First-principles data

| crystal | space group | case | method | remark | result |
|---|---|---|---|---|---|
| IrSb | F-43m | - | HSE06 | - | near-Fermi-level density of states (DOS, window half-width ≈ 0.2 eV) 0.496 states/eV per atom; ⟨v_F⟩ 8.725 10⁵ m/s |
| In₂Ga₂SbTe₃ | Imm2 | - | PBEsol | - | near-Fermi-level density of states (DOS, window half-width ≈ 0.2 eV) 0.346 states/eV per atom |
| ZnPbSi₄N₂ | P-6m2 | on the lattice of ZnPbGe4N2 | r²SCAN-L | - | near-Fermi-level density of states (DOS, window half-width ≈ 0.2 eV) 0.302 states/eV per atom |
| ZrV₂Se₆ | P-31m | - | MS-PBEl | - | near-Fermi-level density of states (DOS, window half-width ≈ 0.2 eV) 0.513 states/eV per atom; spin polarisation of the electronic states near the Fermi level 80.28 %; maximum spin magnetic moment on a single atom 1.374 μ_B |
| In₄N₃P | R3m | - | r²SCAN+rVV10 | - | near-Fermi-level density of states (DOS, window half-width ≈ 0.2 eV) 0.078 states/eV per atom |
| Nb₄Mo₃Ru | Pmmm | -1% biaxial strain in the (001) plane | PBEsol | - | near-Fermi-level density of states (DOS, window half-width ≈ 0.2 eV) 0.575 states/eV per atom; strain energy E_s 4.075 meV atom⁻¹; half-trace of the in-plane stress tensor (compression negative) -3.989 GPa |
| V₃Pt | Pm-3m | - | r²SCAN | - | near-Fermi-level density of states (DOS, window half-width ≈ 0.2 eV) 1.520 states/eV per atom; ⟨v_F⟩ 2.791 10⁵ m/s |
| Nd₂Co₂Al | Immm | at 20 GPa | PBEsol | doubtful: the average over energy may be far from the value at the Fermi level itself, and can even change the other way | near-Fermi-level density of states (DOS, window half-width ≈ 0.2 eV) 2.888 states/eV per atom |
| Pt₂In₃ | P-3m1 | - | r²SCAN | - | near-Fermi-level density of states (DOS, window half-width ≈ 0.2 eV) 0.224 states/eV per atom; G_H 46.17 GPa; VRH-averaged elastic modulus E 123.6 GPa; second-order elastic constant C11 181.0 GPa; second-order elastic constant C12 104.9 GPa; second-order elastic constant C13 90.23 GPa |
| TiMoCo | Imm2 | on the lattice of WMoCo | vdW-DF-cx | - | near-Fermi-level density of states (DOS, window half-width ≈ 0.2 eV) 1.133 states/eV per atom; ⟨v_F⟩ 2.395 10⁵ m/s |
| Ti₄B₂SnPb | P2/m | on the lattice of Ti4C2SnPb | MS0 | - | near-Fermi-level density of states (DOS, window half-width ≈ 0.2 eV) 0.304 states/eV per atom |
| ScTaCoSi₂ | C2/m | at 2 GPa | r²SCAN | - | near-Fermi-level density of states (DOS, window half-width ≈ 0.2 eV) 0.599 states/eV per atom |